Computed values

When a 4-atom silver cluster on the bare (110) surface of rutile TiO2 (lowest-energy 3D or upright configuration) is calculated with r2SCAN+rVV10 (remark: depends on the slab's thickness), the shortest Ag-Ag internuclear distance in the cluster is 2.61 angstrom, the minimum distance to surface O atoms is 2.21 angstrom, the sum of the Bader charges of the cluster atoms is 0.87 e, the cluster net spin magnetic moment from Hirshfeld analysis is 0.8 μ_B and the metal–support adhesion energy of the whole cluster, with the free cluster held in its adsorbed shape (positive if bound) is 2.98 eV.